formula	system	theory	remark	excess stress per surface in the direction of the 5.03 Å cell edge (positive values tensile) [N/m]	excess in-plane normal force per unit width per face perpendicular to the 5.03 Å cell edge (positive in tension) [N/m]	magnitude of the shear component of the excess stress per face along the 5.03 Å axis [N/m]
substrate-free ZrO2 film 6 cation layers thick, cut parallel to the (001) plane of the non-polar Pbcn crystal	indexed on a 5.0 × 5.6 × 5.2 Å cell, bare	r2SCAN+rVV10	not checked against measurements; the Pbcn crystal isn't quite a minimum; the film left that phase as it relaxed, and what it became depends on the search	-2.52	9.86	0.00